Bi2GeO5 [#36]; DFT-r2SCAN; one-dimensional r.m.s. amplitude of vibration of bismuth atoms at 0 K: 0.032 angstrom; one-dimensional r.m.s. amplitude of vibration of germanium atoms at 0 K: 0.036 angstrom; one-dimensional r.m.s. amplitude of vibration of oxygen atoms at 0 K: 0.062 angstrom
GaCaN [#129]; DFT-r2SCAN; resistivity at 300 K with current parallel to a: 9.9 μΩ-cm; c-axis resistivity at 300 K: 88 μΩ-cm
ZrCrAgS4 [#74]; DFT-r2SCAN; average on-site force constant of Ag: 64 N/m; average on-site force constant of Cr: 156 N/m; average on-site force constant of Zr: 140 N/m; average on-site force constant of S: 136 N/m
AsS2 [#2], mobile holes (h⁺); HSE06 with spin–orbit coupling; 300 K Seebeck coefficient when doped to 1e+18 carriers per cubic centimeter: 628 μV/K; 300 K Seebeck coefficient when doped to 1e+19 carriers per cubic centimeter: 430 μV/K; 300 K Seebeck coefficient when doped to 1e+20 carriers per cubic centimeter: 234 μV/K; 300 K Seebeck coefficient when doped to 1e+21 carriers per cubic centimeter: 74 μV/K
sodium hexahydroxostannate [#148]; r²SCAN+rVV10; volume: 9.2 Å³ per atom
Zn2HgMgS4 [#121], mobile holes (h⁺); HSE06 with spin–orbit coupling; 300 K Seebeck coefficient when doped to 1e+18 carriers per cubic centimeter: 579 μV/K; 300 K Seebeck coefficient when doped to 1e+19 carriers per cubic centimeter: 383 μV/K; 300 K Seebeck coefficient when doped to 1e+20 carriers per cubic centimeter: 202 μV/K; 300 K Seebeck coefficient when doped to 1e+21 carriers per cubic centimeter: 78 μV/K
Ba2Ag2TeSF2 [P4mm], electrons; r²SCAN with spin–orbit coupling; 900 K Seebeck coefficient when doped to 1e+18 carriers per cubic centimeter: -515 μV/K; 900 K Seebeck coefficient when doped to 1e+19 carriers per cubic centimeter: -320 μV/K; 900 K Seebeck coefficient when doped to 1e+20 carriers per cubic centimeter: -144 μV/K
Nd3Si2S8I [C2/c], at 600 K; DFT-r2SCAN; a-axis lattice thermal conductivity of a single 100 nm grain: 0.51 W/(m·K); κ_L along b in a single 100 nm grain: 0.54 W/(m·K); single-grain lattice thermal conductivity κ_l (c axis, 100 nm grain): 0.61 W/(m·K)
SnCdAg2Te3S [#8], electrons in the conduction band; HSE06 with spin–orbit coupling; peak relaxation-time-normalized power factor at 300 K with S at least 100 μV K⁻¹ in absolute value: 1.2 ×10¹⁰ W/(m K² s); peak relaxation-time-normalized power factor at 600 K with S at least 100 μV K⁻¹ in absolute value: 6.1 ×10¹⁰ W/(m K² s); peak relaxation-time-normalized power factor at 900 K with S at least 100 μV K⁻¹ in absolute value: 18 ×10¹⁰ W/(m K² s)
chromium aluminum carbide MAX phase, Cr 2p photoelectron line, reference: chromium, in space group 229; DFT-r2SCAN; binding energy below the Fermi energy: 573.75 eV; core-level shift (CLS): -0.51 eV; initial-state CLS: -0.34 eV; final-state part of the XPS binding energy shift: -0.18 eV
Sr3Ga3Ge2TaO14 [#150], at 600 K; DFT-r2SCAN; frequency at which the normalised accumulated lattice thermal conductivity reaches 50%: 51 cm⁻¹; frequency at which the normalised accumulated lattice thermal conductivity reaches 90%: 321 cm⁻¹
ErNaCs2F6 double perovskite; DFT-r2SCAN (remark: without LO-TO splitting); highest-frequency Γ mode without LO–TO splitting: 482 cm⁻¹